crystal & symmetry & case & theory & remark & E_f [eV per atom] \\
\hline
LaNiRuSn2 & P4/nmm, #129 & - & PBEsol & - & -0.52 \\
W4IrRh3 & Fmm2 & - & SG4 & - & -0.22 \\
Ti2CoPd2Si4 & P-3m1, #164 & - & MACE-MPA-0 (machine-learned potential) & - & -0.45 \\
TaIr2Co & Ama2, #40 & - & rMS-RPBEl & - & -0.52 \\
SiF2O3S2 & P3121, #152 & - & HSE06+D3(BJ) & doubtful: it includes the strain energy of another functional's geometry & -1.44 \\
Ta3W2Ru & Cmmm & - & BEEF-vdW & doubtful: it includes the strain energy of another functional's geometry & -0.22 \\
ordered PbSe0.5S1.5 & Pma2, #28 & - & HSE06 & - & -0.31 \\
Sc3RuGa2Zn3 & P-62m, #189 & - & r²SCAN-L & - & -0.43 \\
Ca8InN4 & R-3m & - & PBEsol & - & -0.74 \\
HgGaSbTe & R3m & - & rSCAN & - & -0.21 \\
LaBi2 & P4/nmm, #129 & - & SevenNet-l3i5 (machine-learned potential) & doubtful: it relaxed to a cell whose proportions differ from the given one's by over 8% & -0.68 \\
HfWMn4 & F-43m & - & LDA & doubtful: it includes the strain energy of another functional's geometry & -0.16 \\
Pt2AuSn4 & R-3m, #166 & - & PET-OMAD-S (machine-learned potential) & - & -0.45 \\
Sn2Zn2SeTe3 & I4/mmm & - & PBEsol & - & -0.21 \\
Ni6Zn2N & P4/mmm, #123 & - & SevenNet-0 (machine-learned potential) & - & -0.16 \\
TlPdF3 & Pm-3m, #221 & - & r2SCAN & - & -1.60 \\
Cu4P3Te4 & P-1, #2 & - & PET-OMAD-S (machine-learned potential) & - & -0.01 \\
Rh7Ni2 & P-31m & - & r²SCAN+rVV10 & - & 0.05 \\
Ag2InAlS2TeSe & P1, #1 & - & r²SCAN-L & doubtful: it includes the strain energy of another functional's geometry & -0.59 \\
Mn2FeAl & Fm-3m, #225 & - & AM05 & not the ground state & -0.05 \\
HfMo4N4 & I4/m, #87 & - & PBEsol & - & -0.68 \\
LiHfRhPb & F-43m, #216 & - & revTPSS & - & -0.47 \\
Pt2NiAl4 & R-3m & - & LDA & - & -0.89 \\
CaCuAs & P-6m2, #187 & - & PBEsol & - & -0.79 \\
Pt5Pd & P4/mmm, #123 & - & r²SCAN+rVV10 & - & -0.01 \\
Ru3Mo3Ni2 & P4mm, #99 & - & HSE06 & - & 0.13 \\
FeTl3 & P42/mnm & - & PET-OMat-S (machine-learned potential) & - & 0.29 \\
Ru2CoAgAl6 & Amm2, #38 & - & BEEF-vdW & doubtful: it includes the strain energy of another functional's geometry & -0.42 \\
SrFe2S6 & P-31m, #162 & - & PBEsol & - & -0.60 \\
ScCo2Sn & Pm-3m, #221 & - & PBEsol & - & -0.30 \\
Pb4SSe2Te & Imma & Imma order with 62% unlike pairs & PBEsol & - & -0.46 \\
NaSbTe2 & Amm2, #38 & P1 ordered phase, 50% dissimilar pairs & LDA & doubtful: it includes the strain energy of another functional's geometry & -0.44 \\